First-principles data

HISS gives an N vacancy with added O near the interface of SiO2 on Si3N4 (0.7 Å into the amorphous Si3N4 from interface 1) (remark: one site in one model; the same calculation in HSE06 missed its lab check) a (+1/-1) charge transition level above the VBM of amorphous Si3N4 of 3.89 eV.